DFT results

HSE06 on a learned potential's paths run on AgH3C5O3S (space group P-1, no. 2), Vac_Ag migration, ion charge: 1, path: the easiest finished: migration barrier = 0.71 eV
r²SCAN+rVV10 with HSE06 band edges run on zinc-blende indium antimonide, Cr_i, growth conditions most conducive to defect formation (remark: further charges may be stable) finished: formation energy with Fermi level at valence band top (charge +3) = 1.80 eV, formation energy with Fermi level at valence band top (charge +2) = 1.15 eV, formation energy with Fermi level at valence band top (charge +1) = 0.99 eV
HSE06 run on alpha-gallium nitride, Ca_Ga-Sc_Ga associate finished: transition level above valence band (+1/0) = 0.06 eV, transition level below conduction band (+1/0) = 3.14 eV, transition level above valence band (0/-1) = 0.48 eV, transition level below conduction band (0/-1) = 2.72 eV
r2SCAN run on Sr6ScRu2O12 (space group C2/m, no. 12), (110) surface plane, Sr-terminated, with O and ScO beneath and, on the other side, O-terminated, with Sr beneath finished: mean surface energy = 1.16 J/m², mean tensile surface stress averaged over directions = 1.0 N/m